Computed values

Q: What does r2SCAN with spin–orbit coupling give for ordered Hf$_{0.5}$Ti$_{0.5}$Mn (P4/mmm)?
A: The orbital moments (spins along c, Hf) is -0.038 μB, the orbital moments (spins along c, Ti) is -0.030 μB and the orbital moments (spins along [110], Hf) is -0.057 μB.